* Zn6PdV [P4/mmm], double counting: fixed, bands: r2scan, kelvin: 600: r2SCAN+DMFT at 600 K with a fixed double counting DMFT magnetic-ion character of the band-edge states (lesser of the two edge values, 0 if there is no gap or a broad band defines it) 0.00 %
* TiMoMnRu3Ga2 [Cmme]: PBEsol max. atomic moment 1.23 μB, magnetization 0.10 T, Fermi-level spin polarization magnitude 79 %, ferromagnetic stabilization energy relative to the lowest competing magnetic order 30 meV per magnetic atom
* CaFe2O4-type Gd2BaO4: a test of r2SCAN's magnetic order (no splitting calculated) (remark: not an altermagnet) mean altermagnetic spin-splitting energy calculated with the HSE06 hybrid functional 0.000 eV
* MoWZrO7 [C2/m]: r2SCAN+rVV10 ΔHf -2.43 eV atom⁻¹